Computed values

crystal & space group & functional & result & observed \\
\hline
Hg2GeSe4 & I-4 & r²SCAN+rVV10 & maximum phonon wavenumber 291 cm-1; highest LO phonon frequency at Γ 290 cm-1; phonon band center 128 cm-1; Debye temperature from the mean lattice vibrational frequency 246 K; width of the widest forbidden frequency range between phonon bands 49 cm-1; phonon zero-point energy E_ZP 23.9 meV per atom & - \\
Mg3SeS2 & Cc, No. 9 & r²SCAN & maximum phonon wavenumber 411 cm-1; highest LO phonon frequency at Γ 411 cm-1; phonon band center 230 cm-1; Debye temperature from the mean lattice vibrational frequency 440 K; width of the widest forbidden frequency range between phonon bands 24 cm-1; phonon zero-point energy E_ZP 42.7 meV per atom & - \\
LaIn2 & Imma, No. 74 & r²SCAN & maximum phonon wavenumber 157 cm-1; phonon band center 95 cm-1; Debye temperature from the mean lattice vibrational frequency 182 K; width of the widest forbidden frequency range between phonon bands 0 cm-1; phonon zero-point energy E_ZP 17.7 meV per atom; c_V(298 K) 0.199 kJ/(kg K) & - \\
CaAgVO4 & Pnma & r²SCAN & maximum phonon wavenumber 914 cm-1; highest LO phonon frequency at Γ 914 cm-1; phonon band center 332 cm-1; Debye temperature from the mean lattice vibrational frequency 637 K; width of the widest forbidden frequency range between phonon bands 303 cm-1; phonon zero-point energy E_ZP 61.8 meV per atom & - \\
6H-CdI2 & P3m1, No. 156 & r²SCAN+rVV10 & maximum phonon wavenumber 150 cm-1; phonon band center 80 cm-1; Debye temperature from the mean lattice vibrational frequency 153 K; width of the widest forbidden frequency range between phonon bands 0 cm-1; phonon zero-point energy E_ZP 14.8 meV per atom; c_V(298 K) 0.201 kJ/(kg K) & CdI2 (CdI2 type, P-3m1): Debye temperature = 123.7 K (298 K, from elastic constants, Hill average of single-crystal elastic constants, Brillouin scattering) \\
TlCuPO4 & C2/c & r²SCAN & maximum phonon wavenumber 1144 cm-1; highest LO phonon frequency at Γ 1142 cm-1; phonon band center 409 cm-1; Debye temperature from the mean lattice vibrational frequency 785 K; width of the widest forbidden frequency range between phonon bands 182 cm-1; phonon zero-point energy E_ZP 76.1 meV per atom & - \\
ZnGeTeO6 & P312, No. 149 & r²SCAN & maximum phonon wavenumber 746 cm-1; highest LO phonon frequency at Γ 746 cm-1; phonon band center 408 cm-1; Debye temperature from the mean lattice vibrational frequency 783 K; width of the widest forbidden frequency range between phonon bands 7 cm-1; phonon zero-point energy E_ZP 75.9 meV per atom & - \\
BaYAgS3 & C2/m, No. 12 & r²SCAN+rVV10 & maximum phonon wavenumber 311 cm-1; highest LO phonon frequency at Γ 310 cm-1 & - \\
Sn2IF3 & C2221, No. 20 & r²SCAN & maximum phonon wavenumber 441 cm-1; highest LO phonon frequency at Γ 441 cm-1 & - \\
BiNiO3 & P-1 & r²SCAN+U & maximum phonon wavenumber 582 cm-1; highest LO phonon frequency at Γ 576 cm-1; phonon band center 306 cm-1; Debye temperature from the mean lattice vibrational frequency 587 K; width of the widest forbidden frequency range between phonon bands 0 cm-1; phonon zero-point energy E_ZP 56.9 meV per atom & - \\
BaCuAsS4 & I-4 & r²SCAN+rVV10 & maximum phonon wavenumber 399 cm-1; highest LO phonon frequency at Γ 389 cm-1; phonon band center 188 cm-1; Debye temperature from the mean lattice vibrational frequency 360 K; width of the widest forbidden frequency range between phonon bands 70 cm-1; phonon zero-point energy E_ZP 34.9 meV per atom & - \\
Ca6Te5 & C2/m, No. 12 & r²SCAN+rVV10 & maximum phonon wavenumber 223 cm-1; phonon band center 125 cm-1; Debye temperature from the mean lattice vibrational frequency 240 K; width of the widest forbidden frequency range between phonon bands 0 cm-1; phonon zero-point energy E_ZP 23.2 meV per atom; c_V(298 K) 0.302 kJ/(kg K) & - \\